Task: estimate the BEEF-vdW on rescaled rev-vdW-DF2 geometries result for Mo substituting for one Si atom in the top layer of the Co/Si-terminated CoSi(100) surface (remark: the same calculation in rev-vdW-DF2 missed its lab check on pure metals; the clean slab may be magnetic).
Answer: ΔE_sub (Mo from Mo(s), Si to Si(s)) 1.93 eV

Q: What does HSE06 on r²SCAN geometries give for crystalline InGaZnO4 (R3m) at a substitutional F doping level of 3.1×10²¹/cm³ (O-site fraction 6.25%) (crystal with Ga and Zn in separate layers, periodic array of neutral dopants, site beside 1 Ga and 3 Zn, at the undoped r2SCAN lattice, site symmetry 3m, no spin-orbit coupling) (remark: not checked against measurements)?
A: The theoretical EC − EV of the undoped host is 2.996 eV.